Relaxed structures from a DFT study of interstitial H in amorphous In-Sn oxide (In:Sn = 5:1)

They can include metastable forms and reference structures, such as a clean host or a free molecule. Learned potentials proposed many of the starting structures, and made any amorphous part.

A periodic cell (HIn50O95Sn10, charge +1), relaxed in HSE06:
156
Lattice="12.6309 0 0 0 12.6309 0 0 0 12.6309" pbc="T T T"
In 6.731 4.985 0.021
In 4.667 7.856 0.046
O 0.086 1.448 0.081
In 8.285 1.783 0.098
In 9.959 11.491 0.059
O 8.229 10.378 0.276
O 4.212 11.442 0.386
O 6.552 0.62 0.498
In 6.265 11.125 0.497
O 3.264 1.915 0.704
O 1.711 4.152 0.759
O 2.838 8.73 1.042
O 11.762 11.386 0.994
In 8.207 8.377 1.119
O 6.096 8.951 1.082
O 7.84 3.578 1.166
O 10.33 8.43 1.153
O 9.642 0.692 1.374
O 7.496 6.355 1.387
In 11.414 1.851 1.582
In 3.741 4.076 1.649
In 9.357 5.141 1.636
O 0.544 6.428 1.6
O 4.458 6.397 1.613
O 1.519 11.886 1.877
O 11.039 3.803 2.131
In 3.177 10.511 2.072
In 2.498 7.022 2.183
In 2.694 1.001 2.446
In 0.453 4.422 2.601
In 11.659 7.668 2.608
O 0.824 2.179 2.694
Sn 12.345 11.148 2.848
O 10.411 6.198 3.04
In 6.018 7.398 3.031
O 4.792 2.889 3.083
O 0.203 9.272 3.052
O 2.493 4.937 3.178
O 8.05 8.232 3.232
O 7.659 11.446 3.211
O 4.071 12.14 3.199
In 6.716 3.664 3.392
In 9.159 0.339 3.551
O 10.451 11.233 3.569
O 11.005 1.589 3.749
O 8.419 4.819 3.687
O 8.19 2.18 3.896
O 5.404 9.252 3.86
O 5.425 5.587 4.06
O 2.534 10.036 4.114
O 3.036 7.44 4.157
In 8.861 9.943 4.197
In 10.043 3.555 4.284
In 5.907 11.471 4.276
O 0.154 6.813 4.382
O 0.371 12.226 4.43
In 9.088 6.74 4.548
O 2.463 1.341 4.611
Sn 0.27 1.741 4.592
O 12.447 3.828 4.643
Sn 3.435 5.572 4.867
In 1.221 8.544 4.891
O 10.255 8.525 4.959
In 2.634 11.879 5.021
O 6.104 0.752 5.258
In 4.503 2.041 5.295
In 4.263 8.937 5.515
O 6.358 3.471 5.601
O 8.87 0.338 5.748
O 7.347 7.016 5.68
O 10.35 5.503 5.785
O 4.471 11.139 5.795
O 3.566 3.772 5.853
Sn 12.431 5.501 5.913
Sn 7.68 1.935 5.996
O 7.782 10.254 5.965
O 9.392 3.051 6.207
O 1.813 5.613 6.215
In 6.252 5.426 6.32
O 0.111 9.69 6.265
O 12.27 1.278 6.449
H 2.77 3.641 6.386
O 4.417 6.398 6.42
In 12.209 11.771 6.426
O 2.548 8.623 6.68
Sn 10.947 8.764 6.847
O 1.835 11.961 6.936
O 10.491 10.771 7.011
In 7.439 8.56 7.114
O 12.144 7.079 7.194
O 4.285 1.294 7.347
O 5.418 9.003 7.261
In 8.609 11.712 7.344
O 11.954 4.254 7.529
In 10.77 2.397 7.58
O 9.327 7.733 7.559
In 4.843 11.985 7.613
In 9.78 5.603 7.827
In 2.731 6.787 7.761
O 7.281 2.115 7.987
In 1.675 10.116 7.987
O 1.999 2.485 8.222
O 7.506 5.425 8.205
O 6.745 12.019 8.277
O 9.904 0.669 8.556
O 0.085 11.533 8.622
In 1.109 0.702 8.747
O 11.558 8.937 8.819
O 9.553 3.729 9.046
O 3.664 10.816 8.955
In 3.971 2.384 9.071
In 0.731 3.871 9.087
O 1.337 5.852 9.101
O 4.215 6.85 9.179
Sn 12.523 7.252 9.228
O 1.626 8.457 9.241
In 4.82 8.883 9.218
O 8.908 10.641 9.152
Sn 7.389 3.569 9.311
O 12.077 2.006 9.368
O 5.334 3.952 9.392
O 6.976 8.562 9.356
In 10.964 10.774 9.489
O 10.77 6.256 9.676
In 6.972 0.245 10.109
In 7.288 6.661 10.063
O 4.741 0.745 10.449
Sn 10.486 1.175 10.39
O 2.826 3.586 10.544
In 4.042 5.313 10.597
Sn 8.116 9.76 10.726
O 1.922 0.604 10.769
O 7.091 2.221 10.879
In 10.421 4.484 10.895
O 7.94 4.861 10.883
O 6.497 10.949 10.973
In 3.538 11.535 11.002
O 12.612 4.195 11.065
O 4.09 9.157 11.123
O 11.425 12.189 11.059
O 10.198 9.784 11.248
O 8.857 0.175 11.263
O 0.027 7.524 11.327
In 2.015 8.588 11.361
O 5.688 6.418 11.454
O 8.365 7.88 11.512
O 1.679 10.596 11.471
O 10.089 2.575 11.748
O 2.721 6.598 11.843
In 10.566 7.751 11.824
In 1.659 2.54 11.956
In 0.834 5.704 12.205
In 5.088 1.777 12.276
In 0.601 12.117 12.268
O 10.378 5.752 12.518
O 4.988 3.87 12.596

A periodic cell (HIn50O95Sn10, charge +1), relaxed in r2SCAN:
156
Lattice="12.6309 0 0 0 12.6309 0 0 0 12.6309" pbc="T T T"
In 8.443 1.787 0.044
In 4.669 7.788 0.026
In 10.048 11.39 0.048
O 0.106 1.353 0.064
In 5.123 1.749 0.278
O 8.278 10.312 0.294
O 6.766 0.533 0.45
O 3.091 1.847 0.67
O 1.637 4.161 0.714
O 4.444 11.319 0.694
O 7.961 3.561 0.999
O 2.813 8.766 1
In 6.475 11.069 1.017
O 11.845 11.225 0.977
In 8.248 8.254 1.102
O 10.349 8.429 1.111
O 6.157 8.798 1.082
O 9.733 0.625 1.344
O 7.463 6.271 1.349
In 3.691 4.223 1.472
In 9.398 5.108 1.549
O 4.33 6.345 1.53
In 11.47 1.824 1.594
O 0.489 6.438 1.572
O 1.57 11.804 1.923
O 11.078 3.788 2.098
In 2.406 7.071 2.134
O 5.13 2.902 2.25
In 3.405 10.378 2.315
In 2.572 1.012 2.462
In 0.451 4.451 2.602
In 11.619 7.689 2.641
O 0.782 2.147 2.721
In 5.943 7.397 2.925
Sn 12.373 11.121 2.866
O 10.364 6.218 3.013
O 0.232 9.244 3.093
O 7.394 11.487 3.062
O 2.501 4.804 3.183
O 7.97 8.234 3.231
O 4.016 12.345 3.286
In 9.137 0.341 3.443
In 6.641 3.786 3.374
O 8.48 4.768 3.509
O 5.04 9.199 3.54
O 10.357 11.204 3.519
O 8.015 2.087 3.712
O 10.963 1.556 3.752
O 5.382 5.59 3.899
O 2.889 7.413 4.093
In 8.75 9.938 4.205
In 10.065 3.588 4.253
O 2.53 10.094 4.261
O 0.106 6.774 4.372
O 0.36 12.235 4.436
In 5.941 12.257 4.365
In 8.977 6.676 4.529
O 12.391 3.816 4.633
Sn 0.224 1.752 4.651
O 2.337 1.499 4.837
Sn 3.449 5.569 4.83
In 1.217 8.515 4.932
O 10.183 8.49 4.921
In 2.711 11.981 5.058
O 5.627 1.422 5.355
O 8.165 0.144 5.537
O 6.991 3.922 5.504
In 4.296 9.008 5.463
O 7.256 7.034 5.708
O 4.645 11.298 5.717
Sn 7.566 2.069 5.778
O 10.276 5.408 5.763
Sn 12.418 5.479 5.903
O 9.512 2.655 6.034
O 7.827 10.215 6.035
O 4.24 4.171 6.053
O 1.831 5.567 6.164
O 4.413 6.824 6.203
O 0.048 9.671 6.22
In 3.781 2.219 6.325
In 6.05 5.464 6.421
In 12.24 11.729 6.428
O 12.288 1.236 6.516
O 2.555 8.719 6.719
Sn 10.902 8.768 6.798
O 10.451 10.819 6.993
O 1.897 11.967 6.951
O 12.103 7.068 7.157
In 7.419 8.545 7.153
O 5.428 9.339 7.3
In 8.586 11.771 7.361
O 11.973 4.251 7.518
In 10.792 2.411 7.599
O 9.315 7.715 7.575
In 2.74 6.797 7.659
In 5.013 11.663 7.708
O 7.223 2.201 7.819
In 9.751 5.63 7.816
O 4.262 0.971 7.91
O 2.138 2.524 7.935
H 6.913 1.276 8.107
In 1.74 10.169 8.098
O 7.421 5.418 8.241
O 6.822 12.406 8.409
O 9.926 0.618 8.539
In 1.175 0.748 8.571
O 0.099 11.54 8.595
O 11.561 8.956 8.764
O 9.516 3.735 8.937
In 0.882 3.877 8.975
O 1.352 5.9 9.012
O 4.304 6.72 9.021
O 8.825 10.57 9.112
O 3.725 10.727 9.074
Sn 12.542 7.283 9.194
In 4.771 8.757 9.195
O 12.13 2.009 9.309
Sn 7.36 3.577 9.34
O 1.658 8.484 9.299
O 6.932 8.52 9.342
O 5.306 3.756 9.438
In 10.924 10.783 9.428
In 3.866 2.083 9.62
O 10.77 6.285 9.675
In 7.316 6.634 10.065
Sn 10.609 1.095 10.381
O 2.663 3.688 10.422
In 6.933 0.151 10.504
O 2.055 0.949 10.502
In 4.069 5.245 10.544
Sn 8.078 9.726 10.748
O 7.35 2.176 10.783
In 10.446 4.458 10.827
O 8.017 4.846 10.889
O 4.841 0.654 10.956
O 12.624 4.19 10.964
O 11.562 12.105 11.043
O 4.125 9.073 11.135
O 6.397 10.825 11.051
O 10.189 9.758 11.189
In 3.985 11.29 11.228
O 8.99 0.07 11.284
O 0.04 7.579 11.306
O 5.699 6.386 11.409
In 2.003 8.639 11.432
O 1.927 10.726 11.447
O 8.377 7.838 11.5
O 10.235 2.539 11.703
O 2.708 6.588 11.777
In 10.579 7.728 11.765
In 1.549 2.582 11.876
In 0.785 5.718 12.151
O 4.876 3.867 12.326
In 0.727 12.056 12.345
O 10.502 5.726 12.479
In 6.694 4.882 12.604

A periodic cell (HIn50O95Sn10, charge +1), relaxed in HSE06:
156
Lattice="12.6309 0 0 0 12.6309 0 0 0 12.6309" pbc="T T T"
In 8.448 1.792 0.021
In 4.674 7.796 0.018
In 10.03 11.409 0.042
O 0.154 1.341 0.108
In 5.139 1.769 0.282
O 8.288 10.306 0.318
O 6.766 0.548 0.444
O 3.115 1.826 0.678
O 1.678 4.153 0.705
O 4.466 11.276 0.709
O 7.997 3.568 0.961
O 2.815 8.759 1.003
In 6.492 11.078 1.015
O 11.807 11.238 0.995
In 8.258 8.243 1.107
O 10.355 8.381 1.102
O 6.166 8.774 1.086
O 9.733 0.653 1.345
O 7.485 6.261 1.351
In 3.723 4.239 1.474
O 4.324 6.352 1.518
In 11.468 1.834 1.592
In 9.416 5.095 1.55
O 0.521 6.412 1.571
O 1.537 11.773 1.928
O 11.131 3.804 2.078
In 2.422 7.072 2.133
O 5.164 2.938 2.235
In 3.404 10.359 2.322
In 2.526 0.972 2.427
In 0.497 4.416 2.591
In 11.646 7.648 2.609
O 0.785 2.131 2.741
In 5.947 7.407 2.916
Sn 12.332 11.108 2.877
O 10.346 6.231 3.009
O 0.183 9.241 3.107
O 7.351 11.499 3.08
O 2.522 4.797 3.18
O 7.968 8.246 3.234
O 3.973 12.347 3.284
In 6.659 3.788 3.378
In 9.126 0.356 3.45
O 8.517 4.724 3.514
O 5.003 9.169 3.547
O 10.318 11.211 3.512
O 10.952 1.588 3.744
O 7.918 2.023 3.71
O 5.389 5.61 3.89
O 2.858 7.399 4.094
In 8.734 9.945 4.223
In 10.122 3.625 4.28
O 2.513 10.092 4.257
In 5.892 12.29 4.336
O 0.087 6.788 4.39
O 0.314 12.227 4.432
In 8.99 6.684 4.526
O 12.404 3.819 4.633
Sn 0.211 1.74 4.658
Sn 3.451 5.573 4.822
O 2.308 1.474 4.868
In 1.2 8.52 4.932
O 10.144 8.501 4.965
In 2.691 11.97 5.06
O 5.624 1.388 5.406
O 6.962 3.896 5.491
In 4.285 9.008 5.471
O 8.229 0.16 5.569
O 7.286 7.013 5.716
O 4.631 11.301 5.712
Sn 7.569 2.057 5.771
O 10.29 5.423 5.775
Sn 12.428 5.488 5.912
O 9.505 2.685 6.021
O 4.229 4.159 6.018
O 7.845 10.215 6.06
O 1.835 5.579 6.153
O 4.415 6.807 6.196
O 0.036 9.663 6.225
In 3.758 2.222 6.326
In 6.056 5.459 6.387
In 12.238 11.719 6.445
O 12.258 1.223 6.503
O 2.55 8.713 6.721
Sn 10.895 8.767 6.816
O 1.878 11.956 6.948
O 10.463 10.813 7.029
In 7.419 8.536 7.14
O 12.094 7.068 7.167
O 5.43 9.315 7.283
In 8.596 11.772 7.377
O 11.996 4.241 7.503
In 10.782 2.427 7.588
In 2.745 6.793 7.645
O 9.308 7.72 7.599
In 5.007 11.693 7.694
O 7.229 2.214 7.811
In 9.747 5.649 7.82
O 4.233 0.982 7.91
O 2.116 2.528 7.938
H 6.927 1.3 8.103
In 1.754 10.173 8.098
O 7.393 5.42 8.24
O 6.814 12.402 8.407
O 9.904 0.658 8.531
In 1.159 0.761 8.574
O 0.109 11.54 8.611
O 11.548 8.941 8.777
O 9.514 3.771 8.925
In 0.886 3.885 8.976
O 1.35 5.91 8.989
O 4.278 6.744 9.029
O 3.749 10.727 9.066
Sn 12.545 7.283 9.195
In 4.784 8.767 9.186
O 8.845 10.612 9.152
O 12.114 2.01 9.298
Sn 7.353 3.587 9.332
O 1.631 8.512 9.309
O 6.938 8.528 9.337
O 5.303 3.744 9.447
In 10.942 10.763 9.447
In 3.861 2.081 9.624
O 10.791 6.275 9.668
In 7.307 6.644 10.06
Sn 10.598 1.09 10.357
O 2.677 3.7 10.428
In 6.93 0.152 10.493
O 2.063 0.985 10.476
In 4.087 5.246 10.533
O 7.368 2.168 10.751
In 10.468 4.454 10.814
Sn 8.091 9.727 10.75
O 7.988 4.853 10.865
O 4.84 0.643 10.962
O 0.013 4.198 10.964
O 11.553 12.116 11.044
O 4.131 9.079 11.128
O 6.432 10.832 11.069
O 10.192 9.755 11.206
In 3.995 11.285 11.245
O 8.99 0.08 11.288
O 0.046 7.56 11.308
O 5.699 6.39 11.407
In 2.012 8.644 11.42
O 8.379 7.848 11.487
O 1.94 10.736 11.485
O 10.242 2.534 11.665
O 2.718 6.602 11.759
In 10.581 7.714 11.761
In 1.577 2.568 11.879
In 0.832 5.711 12.138
O 4.905 3.872 12.333
In 0.695 12.028 12.372
O 10.458 5.716 12.454
In 6.717 4.891 12.597

A periodic cell (HIn50O95Sn10, charge +1), relaxed in r2SCAN:
156
Lattice="12.6309 0 0 0 12.6309 0 0 0 12.6309" pbc="T T T"
In 8.428 1.781 0.037
In 4.661 7.802 0.029
O 0.104 1.346 0.071
In 10.048 11.403 0.056
In 5.119 1.754 0.272
O 8.301 10.308 0.324
O 6.76 0.564 0.518
O 3.084 1.843 0.661
O 1.624 4.16 0.718
O 4.429 11.332 0.693
O 7.96 3.564 0.991
O 2.806 8.774 0.999
In 6.474 11.088 0.959
O 11.842 11.216 0.987
In 8.237 8.261 1.108
O 10.34 8.403 1.14
O 6.15 8.807 1.081
O 9.732 0.625 1.34
O 7.462 6.275 1.346
In 3.681 4.23 1.476
O 4.319 6.352 1.532
In 11.47 1.814 1.604
In 9.395 5.107 1.55
O 0.477 6.44 1.575
O 1.562 11.804 1.933
O 11.067 3.773 2.097
In 2.392 7.079 2.131
O 5.114 2.904 2.255
In 3.414 10.375 2.32
In 2.577 1.012 2.457
In 0.432 4.457 2.606
O 0.784 2.139 2.726
In 11.603 7.683 2.673
In 5.939 7.393 2.924
Sn 12.374 11.114 2.877
O 10.381 6.178 3.033
O 0.229 9.236 3.102
O 7.404 11.482 3.059
O 2.486 4.801 3.184
O 7.967 8.22 3.236
O 4.003 12.338 3.292
In 9.125 0.327 3.437
In 6.629 3.774 3.379
O 8.461 4.773 3.506
O 5.033 9.196 3.539
O 10.366 11.202 3.531
O 8.059 2.106 3.722
O 10.964 1.54 3.764
O 5.374 5.586 3.9
O 2.881 7.41 4.092
In 8.751 9.93 4.2
In 10.029 3.562 4.252
O 2.524 10.087 4.266
O 0.107 6.763 4.379
In 5.94 12.232 4.358
In 8.974 6.665 4.529
O 0.369 12.227 4.455
O 12.376 3.809 4.633
Sn 0.222 1.755 4.654
O 2.333 1.498 4.847
Sn 3.437 5.565 4.826
In 1.209 8.508 4.939
O 10.2 8.477 4.903
In 2.69 11.974 5.059
O 5.625 1.427 5.301
O 8.152 0.135 5.539
O 6.987 3.909 5.503
In 4.285 8.996 5.457
O 7.256 7.023 5.71
O 4.633 11.301 5.712
Sn 7.557 2.052 5.786
O 10.266 5.392 5.781
Sn 12.409 5.467 5.908
O 4.236 4.167 6.046
O 7.809 10.2 6.013
O 9.491 2.65 6.061
O 1.826 5.551 6.167
O 4.402 6.812 6.201
O 0.055 9.686 6.231
In 3.778 2.216 6.305
In 6.044 5.458 6.409
In 12.19 11.733 6.417
O 12.299 1.231 6.525
O 2.544 8.707 6.715
Sn 10.895 8.767 6.792
O 10.419 10.806 6.951
O 1.999 12.001 7.011
O 12.106 7.07 7.147
In 7.396 8.546 7.149
O 5.4 9.304 7.284
In 8.559 11.751 7.368
O 12.009 4.218 7.512
In 10.795 2.413 7.602
O 9.301 7.726 7.561
In 2.738 6.789 7.657
In 4.968 11.677 7.697
O 7.1 2.204 7.83
In 9.7 5.639 7.814
O 4.569 1.13 7.913
H 6.208 1.764 7.925
O 2.196 2.471 7.963
In 1.73 10.163 8.078
O 7.41 5.44 8.248
O 6.804 12.145 8.438
O 9.909 0.625 8.528
In 1.144 0.733 8.588
O 0.08 11.532 8.556
O 11.554 8.945 8.758
O 9.486 3.724 8.923
In 0.9 3.865 8.975
O 1.35 5.893 9.009
O 4.292 6.73 9.03
O 8.88 10.541 9.123
O 3.713 10.743 9.081
Sn 12.532 7.27 9.187
In 4.763 8.768 9.192
O 12.127 2.003 9.312
O 1.644 8.487 9.294
Sn 7.348 3.594 9.351
O 6.922 8.548 9.352
O 5.297 3.779 9.459
In 10.946 10.762 9.458
In 3.849 2.096 9.628
O 10.761 6.262 9.649
In 7.304 6.657 10.075
In 6.929 0.166 10.405
Sn 10.588 1.087 10.372
O 2.649 3.698 10.43
O 2.061 0.951 10.498
In 4.059 5.258 10.554
O 7.338 2.177 10.781
In 10.438 4.456 10.819
Sn 8.086 9.747 10.757
O 4.846 0.658 10.948
O 8.012 4.861 10.889
O 12.618 4.184 10.96
O 11.567 12.114 11.04
O 4.12 9.085 11.133
O 6.426 10.861 11.133
O 10.212 9.759 11.223
In 3.974 11.302 11.231
O 8.973 0.064 11.275
O 0.028 7.57 11.296
O 5.693 6.396 11.419
In 1.996 8.64 11.423
O 1.913 10.729 11.44
O 8.382 7.852 11.5
O 10.22 2.537 11.687
O 2.693 6.593 11.782
In 10.58 7.73 11.792
In 1.537 2.582 11.882
In 0.769 5.715 12.155
O 4.866 3.875 12.331
In 0.725 12.048 12.368
O 10.505 5.721 12.475
In 6.688 4.886 12.607

A periodic cell (HIn50O95Sn10, charge +1), relaxed in HSE06:
156
Lattice="12.6309 0 0 0 12.6309 0 0 0 12.6309" pbc="T T T"
In 8.435 1.789 0.014
In 4.666 7.809 0.024
O 0.153 1.334 0.116
In 10.027 11.42 0.051
In 5.137 1.776 0.271
O 8.306 10.304 0.349
O 6.761 0.578 0.505
O 3.114 1.831 0.677
O 1.663 4.151 0.71
O 4.448 11.289 0.706
O 7.997 3.574 0.953
O 2.811 8.763 1.005
In 6.489 11.098 0.956
O 11.801 11.233 1.008
In 8.249 8.253 1.113
O 10.348 8.366 1.125
O 6.157 8.783 1.088
O 9.731 0.65 1.34
O 7.484 6.268 1.345
In 3.713 4.239 1.478
In 9.415 5.098 1.548
O 4.317 6.355 1.519
In 11.469 1.821 1.602
O 0.511 6.413 1.573
O 1.529 11.771 1.935
O 11.114 3.785 2.08
In 2.412 7.073 2.129
O 5.163 2.947 2.237
In 3.41 10.355 2.328
In 2.53 0.967 2.422
In 0.474 4.421 2.599
In 11.638 7.646 2.63
O 0.789 2.124 2.747
In 5.944 7.408 2.915
Sn 12.334 11.104 2.889
O 10.363 6.205 3.019
O 0.181 9.237 3.119
O 7.363 11.504 3.077
O 2.509 4.793 3.18
O 7.966 8.236 3.239
O 3.957 12.335 3.29
In 9.114 0.338 3.441
In 6.654 3.788 3.381
O 8.497 4.75 3.511
O 10.327 11.207 3.525
O 5.001 9.173 3.55
O 8.031 2.087 3.727
O 10.959 1.562 3.755
O 5.382 5.614 3.895
O 2.852 7.398 4.092
In 8.738 9.934 4.221
In 10.056 3.57 4.268
O 2.507 10.081 4.265
In 5.887 12.251 4.335
O 0.087 6.775 4.394
In 8.994 6.674 4.526
O 0.328 12.218 4.451
O 12.383 3.809 4.631
Sn 0.211 1.746 4.663
Sn 3.437 5.57 4.82
O 2.307 1.473 4.883
In 1.19 8.508 4.94
O 10.161 8.489 4.953
In 2.665 11.962 5.063
O 5.631 1.403 5.327
O 6.962 3.889 5.488
In 4.27 8.993 5.466
O 8.207 0.153 5.566
O 7.291 7.007 5.72
O 4.613 11.307 5.716
Sn 7.564 2.045 5.779
O 10.277 5.406 5.797
Sn 12.412 5.472 5.915
O 4.227 4.157 6.009
O 7.825 10.204 6.038
O 9.484 2.681 6.061
O 1.827 5.564 6.154
O 4.403 6.797 6.196
O 0.046 9.677 6.243
In 3.765 2.219 6.301
In 6.051 5.458 6.369
In 12.198 11.724 6.439
O 12.269 1.218 6.513
O 2.537 8.697 6.717
Sn 10.889 8.765 6.814
O 10.434 10.803 6.989
O 1.954 11.983 7.002
In 7.398 8.54 7.138
O 12.1 7.07 7.154
O 5.402 9.283 7.271
In 8.571 11.756 7.38
O 12.04 4.2 7.497
In 10.791 2.429 7.595
In 2.74 6.782 7.645
O 9.294 7.736 7.593
In 4.972 11.695 7.692
O 7.087 2.232 7.813
In 9.682 5.657 7.816
O 4.543 1.135 7.906
H 6.206 1.788 7.911
O 2.182 2.469 7.972
In 1.734 10.16 8.076
O 7.388 5.443 8.246
O 6.801 12.151 8.436
O 9.888 0.665 8.523
In 1.132 0.74 8.597
O 0.086 11.529 8.582
O 11.542 8.929 8.774
O 9.482 3.756 8.914
In 0.907 3.868 8.977
O 1.347 5.899 8.989
O 4.264 6.752 9.038
O 3.729 10.742 9.072
Sn 12.533 7.264 9.186
In 4.771 8.775 9.184
O 8.893 10.585 9.159
O 12.115 1.998 9.304
Sn 7.342 3.603 9.343
O 1.617 8.508 9.303
O 6.925 8.554 9.348
O 5.296 3.77 9.469
In 10.959 10.742 9.476
In 3.846 2.094 9.626
O 10.779 6.248 9.636
In 7.294 6.665 10.071
In 6.928 0.164 10.4
Sn 10.576 1.081 10.351
O 2.663 3.706 10.436
O 2.072 0.977 10.479
In 4.076 5.259 10.545
O 7.353 2.168 10.749
In 10.461 4.452 10.805
Sn 8.096 9.744 10.757
O 7.981 4.868 10.868
O 4.845 0.647 10.951
O 0.007 4.189 10.96
O 11.555 12.123 11.045
O 4.124 9.091 11.127
O 6.46 10.864 11.143
O 10.209 9.756 11.238
In 3.976 11.298 11.245
O 8.973 0.075 11.28
O 0.032 7.549 11.297
O 5.69 6.402 11.417
In 2.003 8.641 11.408
O 8.382 7.861 11.487
O 1.921 10.733 11.48
O 10.226 2.532 11.65
O 2.702 6.605 11.765
In 10.581 7.718 11.784
In 1.566 2.567 11.887
In 0.815 5.705 12.142
O 4.894 3.881 12.337
O 10.464 5.713 12.448
In 0.689 12.018 12.392
In 6.709 4.897 12.602

A periodic cell (HIn50O95Sn10, charge +1), relaxed in r2SCAN:
156
Lattice="12.6309 0 0 0 12.6309 0 0 0 12.6309" pbc="T T T"
In 8.371 1.769 0.03
In 4.665 7.888 0.035
In 10.006 11.465 0.026
In 5.044 1.709 0.153
O 8.289 10.366 0.304
O 4.294 11.463 0.446
O 3.012 1.568 0.508
In 6.354 11.131 0.597
O 6.689 0.614 0.666
O 1.71 4.158 0.729
O 7.912 3.554 1.008
O 2.771 8.824 0.982
O 6.111 8.981 1.034
O 11.765 11.222 1.001
In 8.172 8.36 1.11
O 10.288 8.397 1.207
O 9.701 0.649 1.333
O 7.394 6.324 1.31
In 11.456 1.841 1.57
In 3.73 4.376 1.556
In 9.322 5.098 1.598
O 0.478 6.451 1.591
O 4.331 6.458 1.575
O 1.462 11.9 1.923
In 3.168 10.641 2.038
O 11.028 3.778 2.106
In 2.367 7.173 2.173
O 4.743 2.72 2.409
In 2.859 1.386 2.566
In 0.412 4.463 2.603
O 0.827 2.193 2.692
In 11.534 7.675 2.756
In 6.085 7 2.936
Sn 12.33 11.129 2.874
O 10.347 6.112 3.089
O 0.216 9.243 3.083
O 2.444 4.843 3.22
O 7.955 8.188 3.239
O 7.446 11.436 3.154
O 4.027 12.36 3.201
In 9.101 0.323 3.44
O 8.29 4.765 3.522
In 6.473 3.513 3.605
H 6.078 9.392 3.564
O 10.371 11.222 3.57
O 10.974 1.524 3.719
O 5.285 8.846 3.663
O 8.068 2.1 3.808
O 5.257 5.31 3.822
O 2.946 7.413 4.124
O 2.662 10.036 4.098
In 9.927 3.54 4.243
In 8.795 9.913 4.191
In 5.987 12.351 4.327
O 0.122 6.778 4.386
O 0.393 12.224 4.431
Sn 0.225 1.758 4.6
O 12.384 3.812 4.629
In 8.949 6.624 4.587
O 2.372 1.505 4.794
O 10.242 8.436 4.846
Sn 3.398 5.532 4.879
In 1.235 8.537 4.889
In 2.708 11.934 4.942
O 5.642 1.585 5.197
In 4.279 8.943 5.48
O 8.059 0.138 5.594
O 4.68 11.271 5.595
O 7.026 3.896 5.677
O 7.167 6.961 5.679
O 10.249 5.351 5.787
Sn 12.395 5.457 5.902
O 7.839 10.118 5.999
Sn 7.575 2.04 6.065
O 9.548 2.583 6.06
O 4.216 4.158 6.118
O 1.807 5.571 6.203
O 4.405 6.773 6.214
O 0.077 9.673 6.203
In 3.782 2.196 6.28
In 12.227 11.75 6.389
O 12.35 1.255 6.493
In 6.014 5.413 6.578
O 2.534 8.704 6.671
Sn 10.908 8.768 6.76
O 10.445 10.805 6.83
O 1.935 11.943 6.867
In 7.37 8.491 7.131
O 12.069 7.045 7.161
O 5.371 9.295 7.291
In 8.591 11.683 7.323
O 12.004 4.24 7.53
O 9.305 7.7 7.472
In 10.844 2.407 7.612
In 4.953 11.614 7.609
In 2.718 6.818 7.694
O 4.305 0.954 7.83
In 9.755 5.633 7.842
O 7.276 2.081 8.043
O 2.188 2.533 7.952
In 1.686 10.144 8.023
O 7.438 5.472 8.284
O 6.8 11.982 8.34
O 10.013 0.593 8.537
In 1.231 0.733 8.516
O 0.11 11.557 8.539
O 11.577 8.974 8.721
O 9.563 3.75 8.963
In 0.886 3.874 9.003
O 1.344 5.9 9.049
O 4.3 6.774 9.036
O 3.634 10.751 9.011
O 8.971 10.52 9.07
Sn 12.512 7.279 9.204
In 4.777 8.826 9.244
O 12.213 2.003 9.328
Sn 7.38 3.573 9.335
O 1.643 8.472 9.257
O 6.941 8.555 9.328
O 5.3 3.853 9.431
In 3.92 2.155 9.502
In 11.006 10.789 9.477
O 10.746 6.309 9.69
In 6.971 0.282 10.15
In 7.304 6.676 10.106
O 2.199 0.816 10.426
Sn 10.63 1.133 10.383
O 2.674 3.669 10.436
In 4.043 5.293 10.554
Sn 8.135 9.779 10.705
O 4.914 0.723 10.805
O 7.239 2.239 10.87
In 10.44 4.487 10.865
O 8.015 4.87 10.882
O 12.623 4.215 11.001
O 6.529 10.955 11.015
In 3.634 11.608 11.028
O 4.081 9.17 11.138
O 11.548 12.134 11.064
O 8.945 0.127 11.219
O 10.234 9.766 11.227
O 0.031 7.577 11.315
O 5.676 6.408 11.448
In 1.992 8.66 11.396
O 1.74 10.726 11.427
O 8.367 7.897 11.515
O 10.189 2.561 11.7
O 2.722 6.615 11.796
In 1.596 2.561 11.89
In 10.576 7.749 11.858
In 0.818 5.724 12.178
O 4.858 3.865 12.44
O 10.419 5.743 12.522
In 0.664 12.086 12.451
O 0.038 1.411 12.607
In 6.701 4.857 12.567
